Calculated properties

RPBE predicts that NiGe (P2₁3, no. 198) (remark: doubtful: it includes the strain energy of another functional's geometry) has an energy relative to the Pnma structure of 139.7 meV/atom.
SevenNet-l3i5 (machine-learned potential) gives Mg₂SiO₄ (P3̄m1, no. 164) (C2/m starting geometry) an energy relative to the Pnma structure of 215.8 meV/atom.
MACE-MPA-0+D3(BJ) (machine-learned potential) gives NbPO5 (P4/nmm) (started as P4/n) an energy relative to the Pnma structure of -8.70 meV/atom.
r²SCAN+rVV10 gives cubic perovskite SrZrO₃ (remark: doubtful: it includes the strain energy of another functional's geometry) an energy relative to the Pnma structure of 51.34 meV/atom.
LDA gives rocksalt SnS (Fm3̄m, no. 225) (remark: doubtful: it includes the strain energy of another functional's geometry) an energy relative to the Pnma structure of 32.43 meV/atom.
PET-OMat-S (machine-learned potential) predicts that TiSi (Cmmm, no. 65) (relaxed from orthorhombic Amm2) has an energy relative to the Pnma structure of 232.1 meV/atom.
SevenNet-0 (machine-learned potential) predicts that Ca₂SiO₄ (P3̄m1, no. 164) has an energy relative to the Pnma structure of 136.3 meV/atom.
PET-OMat-S (machine-learned potential) predicts that CoP (Fm3̄m, no. 225) has an energy relative to the Pnma structure of 530.2 meV/atom.
PET-MAD-S 1.6+D3(BJ) (machine-learned potential) gives SrHfO3 (Cmcm) an energy relative to the Pnma structure of 5.91 meV/atom.
MACE-MPA-0 (machine-learned potential) predicts that CaCl2-type VO₂ has an energy relative to the Pnma structure of -30.65 meV/atom.
PBEsol predicts that NaMgF₃ (Pm3̄m, no. 221) has an energy relative to the Pnma structure of 41.43 meV/atom.
rSCAN predicts that Ni2In-type CaH₂ (P6₃/mmc, no. 194) (remark: doubtful: it includes the strain energy of another functional's geometry) has an energy relative to the Pnma structure of 60.53 meV/atom.
rSCAN predicts that beta-ZrSi (Cmcm, no. 63) (remark: doubtful: it includes the strain energy of another functional's geometry) has an energy relative to the Pnma structure of 1.23 meV/atom.
r2SCAN predicts that NiSi (Pmmn, no. 59) (remark: doubtful: it includes the strain energy of another functional's geometry) has an energy relative to the Pnma structure of 61.01 meV/atom.
PBEsol gives α-CsPbI₃ (Pm3̄m, no. 221) (remark: doubtful) an energy relative to the Pnma structure of 52.70 meV/atom.
PET-OMat-S (machine-learned potential) gives GeS (F4̄3m, no. 216) (remark: doubtful: it includes the strain energy of another functional's geometry) an energy relative to the Pnma structure of 270.5 meV/atom.
GFN1-xTB (tight binding) gives TiO₂(B) an energy relative to the Pnma structure of -133.3 meV/atom.
SCAN predicts that GeSe (P6₃mc, no. 186) (remark: doubtful: it includes the strain energy of another functional's geometry) has an energy relative to the Pnma structure of 131.9 meV/atom.
SCAN predicts that PdGe (F4̄3m, no. 216) (remark: doubtful: it includes the strain energy of another functional's geometry) has an energy relative to the Pnma structure of 459.6 meV/atom.
SCAN gives CsPbBr₃ (Amm2, no. 38) (remark: doubtful: it includes the strain energy of another functional's geometry) an energy relative to the Pnma structure of 11.12 meV/atom.
PBE gives cubic BaCl₂ (remark: doubtful: it includes the strain energy of another functional's geometry) an energy relative to the Pnma structure of -27.05 meV/atom.
SCAN gives BaCO₃ (P6₃/mmc, no. 194) (remark: doubtful: it includes the strain energy of another functional's geometry) an energy relative to the Pnma structure of 88.41 meV/atom.
rigid-ion Morse (force field) predicts that tetragonal SrSnO3 (I4/mcm) has an energy relative to the Pnma structure of 0.95 meV/atom.
LDA predicts that beta-MnO2 (P42/mnm) (remark: not the ground state; doubtful: it includes the strain energy of another functional's geometry) has an energy relative to the Pnma structure of -18.05 meV/atom.